| compound | symmetry | functional | result |
|---|---|---|---|
| Ag3PTe4 | Pmn2_1, No. 31 | r2SCAN+rVV10 | bulk modulus 41 GPa |
| ordered Mg0.5Cd0.5O | R3m, No. 160 | r2SCAN | bulk modulus 111 GPa |
| SrMg9Pd2 | I41/amd | r2SCAN | field gradient Vzz (Sr) -1.22 ×10²¹ V/m²; field gradient's asymmetry (Sr) 0.00; quadrupole coupling size (Sr) 9.00 MHz; highest NQR line (Sr) 1.50 MHz; field gradient Vzz (Pd) -2.07 ×10²¹ V/m²; field gradient's asymmetry (Pd) 0.10 |
| NiTl2As2O6 | P-1, No. 2 | r2SCAN+U+rVV10 | sizes of spin moments (with spin-orbit coupling, Ni) 1.65 μB |